Calculated properties

We ran r²SCAN on hydrogen trapped by the titanium vacancy in Ti<sub>2</sub>CN (I4<sub>1</sub>/amd) (H in 1-fold C coordination) and found that its nearest H–C separation is 1.11 angstrom and its H–vacancy distance (vacancy on the nearest ideal Ti site) is 1.05 angstrom.
When interstitial H in HfC (Fm-3m) (most stable site, H next to 1 C) is calculated with r²SCAN, the nearest H–C separation is 1.14 angstrom and the distance between the H atom and the closest C site of the perfect lattice is 1.08 angstrom.